amorphous SiO₂/HfO₂ with a mixed-oxide dipole layer (50% Al, 50% Ba)
functional: r2SCAN
remark: a learned potential made the glass
Vt shift: -0.695 V
thickness added by the inserted layer: 2.52 angstrom
formation energy per cation from the crystalline oxide: -0.731 eV

amorphous SiO₂/HfO₂ with a mixed-oxide dipole layer (50% B, 50% Be)
functional: r2SCAN
remark: a learned potential made the glass
Vt shift: -0.010 V
thickness added by the inserted layer: 1.63 angstrom
formation energy per cation from the crystalline oxide: 0.317 eV